Calculations on ZrTi₂Ag in P4/mmm with PET-OMAD-S (machine-learned potential) (remark: without LO-TO splitting) yield a highest-frequency Γ mode without LO–TO splitting of 230 cm⁻¹. Calculations on TiCrIr6 in P4/mmm with HSE06 yield a density of states within about 0.4 eV of the Fermi energy of 0.591 states/eV per atom, a DOS spin polarization near E_F of 22.14 % and a highest spin magnetic moment among all atomic sites of 2.715 μ_B. With PET-OMat-S (machine-learned potential), we obtain for double perovskite Ba₂HoSbO₆ (-3% biaxial strain in the (001) plane) (remark: not the ground state) a strain energy per atom of 27.60 meV atom⁻¹ and a mean in-plane stress (negative in compression) of -10.28 GPa. Calculations on Tl2PdHgCl6 in C2/m (+3% shear strain between [001] and [010]) with PBEsol yield a calculated band-gap energy of 1.38 eV. Calculations on LaZrC in Pmmn with PBEsol yield a volume per atom of 21.4 Å3/atom. Calculations on Zr₄Mo₄Al₃Ga in Amm2 (+2.4% biaxial strain in the (001) plane) with r²SCAN yield a volume per atom of 18.7 Å3/atom. With r²SCAN, we obtain for Ba₆SrCa₂Zn₃ in Cmm2 a lowest optical phonon frequency at Γ (imaginary shown as negative) of 25.05 cm⁻¹. Calculations on HfZrMn₄ in F4̄3m (+1% uniaxial strain along [110], other dimensions held) with AM05 yield a density of states within about 0.2 eV of the Fermi energy of 1.099 states/eV per atom, a DOS spin polarization near E_F of 38.00 % and a highest spin magnetic moment among all atomic sites of 0.859 μ_B. Calculations on ScTa5 in Cmmm with r²SCAN yield a theoretical density of 14.05 g cm⁻³, a mean nearest-neighbor separation of 2.847 Å, a cell parameter a of 4.754 Å, a b-axis length of 9.880 Å, a unit cell dimension c of 4.780 Å and an average Ta-site bond length (first coordination sphere) of 3.030 Å. Calculations on Ti₄Ni₄In₂SbAs in I4̄ with HSE06 yield a calculated E_g (direct) of 0.615 eV. In the lab, unstrained ZrO2 (P42/nmc) shows a thermal conductivity of 2.3 W/(m K) (TZP ceramic). In the lab, unstrained ZrO2 (tetragonal (Y-TZP), P42/nmc) shows a thermal conductivity of 3 W/(m K) (ceramic, yttria-stabilised). In the lab, unstrained ZrO2 (tetragonal, P42/nmc) shows a thermal conductivity of 3 W/(m K) (ceramic, yttria-stabilised (Y-TZP)). With r²SCAN, we obtain for ZrO2 in P42/nmc (+4.5% shear strain between [100] and [001]) a lowest optical phonon frequency at Γ (imaginary shown as negative) of 109.8 cm⁻¹, a directionally averaged lattice thermal conductivity κ_L at 300 K of 5.508 W/m·K, a phonon thermal conductivity κ_ph in the plane normal to c at 300 K of 6.069 W/m·K, a lattice thermal conductivity in the c direction at 300 K of 4.385 W/m·K and an isotopically pure lattice thermal conductivity κ_pure at 300 K, averaged over x, y and z of 5.526 W/m·K. With PBEsol+DMFT, we obtain for Ca₄CoCuAg₂N₂ in I4/mmm (on the lattice of Sr4CoCuAg2N2) a max. long-lived d moment (PM state) of 2.792 μ_B and a largest unscreened (instantaneous) d-shell local moment of 2.932 μ_B. With LDA, we obtain for MgPtPd₂ in P4/mmm a θ_D^el of 314.7 K. Calculations on Ir₂CuNiAl₄ in C222 with PBEsol yield a calculated band-gap energy of 0.00 eV. Calculations on NbGa in Cmcm (-1% biaxial strain in the (010) plane) with r²SCAN (remark: doubtful: the average over energy may be far from the value at the Fermi level itself, and can even change the other way) yield a density of states within about 0.2 eV of the Fermi energy of 0.242 states/eV per atom. Calculations on LiBeZrAu in F4̄3m with PBEsol yield a CBM effective mass of 0.96 mₑ.